PtAg$_3$ (Pm-3m), Re atom occupying an Ag lattice site, 1/24 substitution; r²SCAN+SOC; DOS near E$_F$ (about ±0.4 eV): 0.367 states/eV per atom
LiNbO3-type ZnTiO3 (R3c), Mo substituting for Zn, 1 in 8; DD-r²SCANH; computed largest gap near E$_F$: 2.109 eV; computed E$_{gap}$ (HOMO-LUMO): 1.860 eV; total magnetic moment per cell: 2 Bohr magnetons [experiment: undoped ZnTiO3 (R-3): band gap = 3.06 eV]
Mn2Ni4Zn3 (C2/m), (001) surface, 22.1 Å film; DFT-PBEsol; electron work function: 4.37 eV
alpha-SrSiO3 (C2/c), Au substituting for Si (site 2 of 2), 1 in 6; HSEsol; computed largest gap near E$_F$: 2.684 eV; computed E$_{gap}$ (HOMO-LUMO): 1.860 eV; total magnetic moment per cell: 1 Bohr magnetons; largest local spin magnetic moment μ$_{spin}$: 0.359 Bohr magnetons
CaRhSb$_2$ (P4/nmm); r²SCAN+rVV10 (remark: doubtful: it includes the strain energy of another functional's geometry); E$_{form}$: -0.75 eV/atom
(11-20)-oriented In$_2$Ga$_2$BAs$_5$ surface (R3m), 6.0 Å thick; PET-MAD-S 1.6 (machine-learned potential); surface formation energy: 0.44 J/m2
AgSn (P6$_3$/mmc); SCAN; DOS near E$_F$ (about ±0.4 eV): 0.347 states/eV per atom
Ti$_7$PtAg$_4$ (C2/m); EAM (force field) (remark: doubtful: it relaxed to a cell whose proportions differ from the given one's by over 8%); compression modulus: 109 GPa